First-principles data

| compound | space group | method | result |
|---|---|---|---|
| CaSc₂S₄ | Pnma | r²SCAN + spin-orbit coupling | energy separation of the spin-split valence bands 0.00 meV; valence-band spin-splitting coefficient α 0.00 eV Å; spin splitting of the conduction band 0.00 meV; k-linear conduction-band spin-splitting coefficient 0.00 eV Å |
| CaY₂PdO₆ | P2₁/c | r²SCAN + spin-orbit coupling | energy separation of the spin-split valence bands 0.00 meV; valence-band spin-splitting coefficient α 0.00 eV Å; spin splitting of the conduction band 0.00 meV; k-linear conduction-band spin-splitting coefficient 0.00 eV Å |
| C10H8Cl2N2O2 | Cc | r²SCAN + spin-orbit coupling | energy separation of the spin-split valence bands 0.00 meV; spin splitting of the conduction band 0.00 meV |
| alpha-Pb₃V₂O₈ | C2 | r²SCAN + spin-orbit coupling | energy separation of the spin-split valence bands 0.00 meV; valence-band spin-splitting coefficient α 0.10 eV Å; spin splitting of the conduction band 100 meV; k-linear conduction-band spin-splitting coefficient 0.44 eV Å |
| C14H10CdN12S2 | C2/c | r²SCAN + spin-orbit coupling | energy separation of the spin-split valence bands 0.00 meV; valence-band spin-splitting coefficient α 0.00 eV Å; spin splitting of the conduction band 0.00 meV; k-linear conduction-band spin-splitting coefficient 0.00 eV Å |
| CaGa2As2 | P63/mmc | r²SCAN + spin-orbit coupling | energy separation of the spin-split valence bands 0.00 meV; valence-band spin-splitting coefficient α 0.00 eV Å; spin splitting of the conduction band 0.00 meV; k-linear conduction-band spin-splitting coefficient 0.00 eV Å |
| Na₃Bi₂InS₆ | C2/m | r²SCAN + spin-orbit coupling | energy separation of the spin-split valence bands 0.00 meV; valence-band spin-splitting coefficient α 0.00 eV Å; spin splitting of the conduction band 0.00 meV; k-linear conduction-band spin-splitting coefficient 0.00 eV Å |
| CaAgZnCl5 | C2/c | r²SCAN + spin-orbit coupling | energy separation of the spin-split valence bands 0.00 meV; valence-band spin-splitting coefficient α 0.00 eV Å; spin splitting of the conduction band 0.00 meV; k-linear conduction-band spin-splitting coefficient 0.00 eV Å |
| C₁₃H₁₁Cl₂NO₄ | P-1 | r²SCAN + spin-orbit coupling | energy separation of the spin-split valence bands 0.00 meV; valence-band spin-splitting coefficient α 0.00 eV Å; spin splitting of the conduction band 0.00 meV; k-linear conduction-band spin-splitting coefficient 0.00 eV Å |
| SrAlO(BO3) | Pccn | r²SCAN + spin-orbit coupling | energy separation of the spin-split valence bands 0.00 meV; valence-band spin-splitting coefficient α 0.00 eV Å; spin splitting of the conduction band 0.00 meV; k-linear conduction-band spin-splitting coefficient 0.00 eV Å |
| C₈H₁₀O₄ | P-1 | r²SCAN + spin-orbit coupling | energy separation of the spin-split valence bands 0.00 meV; valence-band spin-splitting coefficient α 0.00 eV Å; spin splitting of the conduction band 0.00 meV; k-linear conduction-band spin-splitting coefficient 0.00 eV Å |
| Cs₂TiSnO₄ | Pmmn | r²SCAN + spin-orbit coupling | energy separation of the spin-split valence bands 0.00 meV; valence-band spin-splitting coefficient α 0.00 eV Å; spin splitting of the conduction band 0.00 meV; k-linear conduction-band spin-splitting coefficient 0.00 eV Å |
| C₈H₆N₄OS | P-1 | r²SCAN + spin-orbit coupling | energy separation of the spin-split valence bands 0.00 meV; valence-band spin-splitting coefficient α 0.00 eV Å; spin splitting of the conduction band 0.00 meV; k-linear conduction-band spin-splitting coefficient 0.00 eV Å |
| (H₃O)₂GeF₆·2H₂O | P2₁/c | r²SCAN + spin-orbit coupling | energy separation of the spin-split valence bands 0.00 meV; valence-band spin-splitting coefficient α 0.00 eV Å; spin splitting of the conduction band 0.00 meV; k-linear conduction-band spin-splitting coefficient 0.00 eV Å |
| Sr₂PbUS₆ | R3 | r²SCAN + spin-orbit coupling | energy separation of the spin-split valence bands 8 meV; valence-band spin-splitting coefficient α 0.20 eV Å; spin splitting of the conduction band 53 meV; k-linear conduction-band spin-splitting coefficient 0.23 eV Å |
| Ba2SrBi2 | Ibam | r²SCAN + spin-orbit coupling | energy separation of the spin-split valence bands 0.00 meV; valence-band spin-splitting coefficient α 0.00 eV Å; spin splitting of the conduction band 0.00 meV; k-linear conduction-band spin-splitting coefficient 0.00 eV Å |
| Y₄N₂SeS₂ | C2/m | r²SCAN + spin-orbit coupling | energy separation of the spin-split valence bands 0.00 meV; valence-band spin-splitting coefficient α 0.00 eV Å; spin splitting of the conduction band 0.00 meV; k-linear conduction-band spin-splitting coefficient 0.00 eV Å |
| Ba₂TiS₄ | Pnma | r²SCAN + spin-orbit coupling | energy separation of the spin-split valence bands 0.00 meV; valence-band spin-splitting coefficient α 0.00 eV Å; spin splitting of the conduction band 0.00 meV; k-linear conduction-band spin-splitting coefficient 0.00 eV Å |
| Fr₂RbYBr₆ | Fm-3m | r²SCAN + spin-orbit coupling | energy separation of the spin-split valence bands 0.00 meV; valence-band spin-splitting coefficient α 0.00 eV Å; spin splitting of the conduction band 0.00 meV; k-linear conduction-band spin-splitting coefficient 0.00 eV Å |
| SeS₂ | C2 | r²SCAN + spin-orbit coupling | energy separation of the spin-split valence bands 11 meV; valence-band spin-splitting coefficient α 0.22 eV Å; spin splitting of the conduction band 9 meV; k-linear conduction-band spin-splitting coefficient 0.20 eV Å |
| Rb₃TlO₂ | Pmmn | r²SCAN + spin-orbit coupling | energy separation of the spin-split valence bands 0.00 meV; valence-band spin-splitting coefficient α 0.00 eV Å; spin splitting of the conduction band 0.00 meV; k-linear conduction-band spin-splitting coefficient 0.00 eV Å |
| TlSrSBr | R3m | r²SCAN + spin-orbit coupling | energy separation of the spin-split valence bands 0.00 meV; valence-band spin-splitting coefficient α 0.07 eV Å; spin splitting of the conduction band 250 meV; k-linear conduction-band spin-splitting coefficient 0.69 eV Å |
| Rb₃B₆O₁₀Br | R3m | r²SCAN + spin-orbit coupling | energy separation of the spin-split valence bands 44 meV; spin splitting of the conduction band 0.00 meV |
| Ca₁₂Be₁₇O₂₉ | F-43m | r²SCAN + spin-orbit coupling | energy separation of the spin-split valence bands 0.00 meV; spin splitting of the conduction band 0.00 meV |